Mo₂Si₅C₇ (space group #160), at 2 gigapascals
functional: PBEsol
relative change in volume ΔV/V_0: -0.874 %

ordered AlP₀.₅As₀.₅ (space group #160), at 3 gigapascals
functional: PBEsol
relative change in volume ΔV/V_0: -3.457 %

MgSnN₂ (magnesium tin nitride) (space group #156), at 8 gigapascals
functional: PBEsol
relative change in volume ΔV/V_0: -5.593 %

CrPC (space group #166), at 2 gigapascals
functional: rev-vdW-DF2
relative change in volume ΔV/V_0: -2.276 %